Simulation summary

formula, space group, case, theory, energy relative to the Cm order with 44% unlike pairs [meV/atom]
In₄Se₅S₃, Cm, "Cm configuration, 40% heteroatomic pairs", r²SCAN+D3(BJ), -3.270